DFT results

compound & case & theory & remark & result \\
\hline
β-Si3N4(0001) with 6.0 NH2 and 6.0 NH per nm² & band of the symmetric N-H stretch of weakly hydrogen-bonded NH2 bonded to Hf and Si (one mode per cell) at the reacting site before the step N-Hf(NH2)(NMe2)2* + NH3 → N-Hf(NH2)2(NMe2)* + HNMe2 (earlier: Hf(NMe2)4 binds at N-H and loses NMe2 as HNMe2, then NH3 replaces the grafted group's NMe2 with NH2, releasing HNMe2), 1.5 nm² cell & r²SCAN+rVV10 & such values missed their lab check in r2SCAN+rVV10; rough for a hydrogen-bonded group & anharmonic frequency (Morse estimate) 3297 cm-1 \\
ferroelectric orthorhombic (Pca2_1) Hf0.5Zr0.5O2(111) sandwiched between short-circuited Rh(111) electrodes & 6 cation planes thick, ordered alloy, fcc Rh strained to fit the film, abrupt single-domain model, polarization counted from cubic fluorite, with 1/2 H added for each outermost cation at its top interface, polarized away from the top interface & r²SCAN+rVV10 & not checked against measurements & shift in the top-electrode electron injection barrier, referenced to the stoichiometric interface 0.11 eV \\
amorphous oxide of In and Zn in the atomic ratio 2:1 & In atom (neighbours O at 2.05, 2.12, 2.14, 2.27 and 2.45 Å; H at 1.87 Å; nearest metal Zn at 3.25 Å; 1.87 Å from the defect) at an O vacancy holding two H (charge +2; as one H on metal and a hydroxyl; the missing O was bonded to 4 In; nearest metals In at 1.9 Å, In at 2.0 Å, In at 2.4 Å, In at 2.6 Å and In at 3.3 Å) & r²SCAN ΔSCF & not checked against measurements; a learned potential made the glass; includes a lasting rearrangement of the glass; without the cell's charged background, about 0.2 eV higher per unit of positive charge & ΔBE(In 3d) relative to the In mean in the defect-free film -0.33 eV \\
bare GaN(10-10) & ordered monolayer of the phosphonic acid C10H6F17O3P (R-PO(OH)2 → RPO3H* + H*, R = 1H,1H,2H,2H-perfluorodecyl, H* on a surface anion), 2.03 molecules per nm², 1 per cell & rev-vdW-DF2 & protons moved, so the layer isn't quite the equation's product & number of gauche defects in the chains 0 per cell; average number of molecule–surface bonds 2 per molecule; average adsorbate–substrate bond length d(O–Ga) 1.85 angstrom \\
bismuth at the Σ9 (114)[1-10] symmetric tilt grain boundary in fcc copper & Cu substitutional site, 3.6 Å off the boundary plane, 1 solute/1.08 nm² & DFT (r2SCAN) & this method missed its lab check & solute segregation energy, referenced to a substitutional site in bulk Cu (negative values favour segregation) -0.40 eV \\
second intermediate in the aqueous cleavage of the Si-O bond of Si(NH2)3-OSiH3 (a cluster model of silicon oxynitride) by HF with HCl & 3 further explicit waters, etchant at 1 mol/L, its parts already together, associative path; at this point: adduct & ωB97M-V/SMD//B3LYP-D4 & - & Wiberg bond order between the central Si and the leaving O 0.61; charge of the central Si in Knizia's intrinsic atomic orbital scheme 1.80 e; IAO atomic charge on the departing O atom -1.03 e; WBI(Si–F, new bond) 0.49 \\
selenium-substituted monoclinic HfO2, space group P21/c, with Se on 1.56% of anion sites & Hf32O63Se periodic cell, no epitaxial constraint, relaxed lattice & DFT (LDA) & not checked against measurements & calculated energy gap (counting any defect levels) 2.8 eV \\
F-terminated Si(100)-(2×1) (one F per dimer atom) & etch step F2(g) → 2 F (together on the site's own Sn), with the surface's Si-Sn parted, and Si-F formed, and Sn-F parted (the first reaction of F2 near the Sn-Si dimer bond of (*Si)2(*SiF)SnF; Sn in place of the reacting Si atom), simulation box with 1.18 nm² in-plane area & HSE06-D3(BJ)//r²SCAN+rVV10 & not checked against measurements & ΔE_ads prior to reaction (< 0 when bound) 0.00 eV; energy of the product state with respect to the non-interacting reactants -6.09 eV \\
amorphous indium gallium zinc oxide with an atomic ratio of In:Ga:Zn = 2:3:1 & In atom (with a share of the trapped electrons; neighbours O at 2.14, 2.15, 2.19 and 2.23 Å; nearest metal In at 2.92 Å; 2.05 Å from the defect) at an O vacancy holding one H (charge -1; as H on metal; the missing O was bonded to 2 In and 2 Ga; nearest metals In at 1.6 Å, In at 2.1 Å, Ga at 2.2 Å, Ga at 2.3 Å and Zn at 3.4 Å) & HSE06 ΔSCF on r²SCAN geometries & not checked against measurements; a learned potential made the glass; metals trap two of the electrons, and in HSE06 such forms are almost never as stable as charge +1; without the cell's charged background, about 0.2 eV higher per unit of positive charge & ΔBE(In 3d) relative to the In mean in the defect-free film -0.76 eV \\
scandium-doped GaP (F-43m) with a dopant concentration of 7.7×10²⁰ atoms/cm³ (3.12% of the gallium replaced) & without spin-orbit coupling, periodic arrangement of neutral dopant atoms, undoped bulk r2SCAN cell dimensions & DFT (r2SCAN) & not checked against measurements & energy separation of the L valley from the lowest conduction band minimum in the undoped crystal 0.184 eV; conduction valley shift (EL − Ec)_doped − (EL − Ec)_undoped 0.117 eV; energy of the Γ valley above the CBM (undoped) 0.486 eV \\
the reaction Ir(cod)(Cp)* → Ir(cod)* + (Cp)* on Ir(211) precovered with 7.7 NH per nm² & 1.82 nm² cell, cod: 1,5-cyclooctadiene & harmonic transition-state theory on rev-vdW-DF2 & this method missed its lab check on clean surfaces' barriers; an adsorbate's ring lies on the surface, and has nearly left its metal; a lower path may have been missed; DFT didn't follow the whole path; may be too fast, as any rise to the separated fragments isn't counted & decadic logarithm of the forward rate coefficient in s⁻¹ at 200 °C -6.7; decadic logarithm of the forward rate coefficient in s⁻¹ at 300 °C -3.1; decadic logarithm of the forward rate coefficient in s⁻¹ at 400 °C -0.6 \\
Sn diffusion along the coincidence interface of Cu(111) with Si-terminated 3C-SiC(111) & 13:9 lattice match, 13.9° rotation, strains of -1.4% and -1.4% in SiC & DFT (r2SCAN) & this method missed its lab check; an idealized interface & solute segregation energy from the preferred site in bulk copper (negative for binding) -0.28 eV \\